Computed values

tetragonal silver gallium sulfide, (110) surface by the study of adsorption in HSE06 (starting from r2SCAN+rVV10's structures) → carbon adsorption energy calculated with the HSE06 hybrid functional 4.99 eV
K2GeSe3 (space group P-1), (101) surface by the study of adsorption in HSE06 (starting from r2SCAN's structures) → carbon adsorption energy calculated with the HSE06 hybrid functional 5.06 eV
YPdAu (space group Cmcm), (130) surface by the study of adsorption in HSE06 (starting from r2SCAN's structures) → carbon adsorption energy calculated with the HSE06 hybrid functional 3.718 eV, energy of adsorption of CH3 from the Heyd–Scuseria–Ernzerhof (HSE06) functional 0.52 eV, HSE06-calculated ΔE_C* − ΔE_CH3* 3.20 eV
skutterudite rhodium triarsenide, (100) surface, slab: large by the study of adsorption in HSE06 (starting from r2SCAN's structures) → carbon adsorption energy calculated with the HSE06 hybrid functional 3.57 eV